La2RhZn3Ga4 [P-4m2]
functional: r2SCAN
shear elastic modulus: 37.2 GPa
Young's modulus (Y): 97.9 GPa
Poisson's coefficient ν: 0.31
mass per unit volume: 7.35 g/cm3
bulk modulus: 87.7 GPa
universal anisotropy: 0.27

Fr2LiPuBr6 [Fm-3m]
functional: r²SCAN+U
μ$_{0M}$: 0.16 T